DFT results

- LiCoPO4 (C2/c): r2SCAN+U vibrational free energy at 50 K 87 meV/atom, vibrational free energy at 100 K 86 meV/atom, vibrational free energy at 200 K 79 meV/atom, vibrational free energy at 298 K 66 meV/atom, vibrational free energy at 600 K -5 meV/atom, vibrational free energy at 1000 K -152 meV/atom